{"compound": "intermetallic GaAl5", "space_group": "P-6m2", "method": "DFT (r2SCAN)", "V/N [A^3/atom]": 16.2}
{"compound": "intermetallic ZrRu4Ga3", "space_group": "P4/mmm", "method": "MACE-MPA-0 (machine-learned potential)", "enthalpy of formation [eV per atom]": -0.44}
{"compound": "RbIO3", "space_group": "Pmn21", "system": "on the lattice of CsIO3", "method": "evGW0@r2SCAN", "photon energy at which the absorption coefficient reaches 10 μm⁻¹ [eV]": 5.322, "R(589 nm) [%]": 9.001, "index of refraction at 589 nm": 1.857, "optical extinction coefficient at a wavelength of 589 nm": 0.000, "index of refraction at 193 nm": 2.157, "optical extinction coefficient at a wavelength of 193 nm": 0.811}
{"compound": "intermetallic AuCu2Zn", "space_group": "Pmmm", "method": "DFT (PBEsol)", "resistivity ρ at 300 K [uOhm cm]": 4.7}